DFT results

Ag substituting for Si at the Σ11 (113)[1-10] symmetric tilt grain boundary in fluorite CoSi2, 2.13 solute atoms/nm² by DFT-r2SCAN -> min. Ag-Si interatomic distance, d_min 2.48 Å, min. Ag-Co interatomic distance, d_min 2.56 Å, q_Bader(Ag solute) -0.13 e, solute-induced expansion normal to the boundary (relative to the clean boundary) 0.13 Å